{"compound": "FeMn4Ge3", "space_group": "P-31m", "method": "r²SCAN", "Mn 3d contribution to N(EF) in states per eV per Mn atom": 0.39, "Fe 3d contribution to N(EF) in states per eV per Fe atom": 0.63, "Ge 4s contribution to N(EF) in states per eV per Ge atom": 0.036, "Ge 4p contribution to N(EF) in states per eV per Ge atom": 0.16}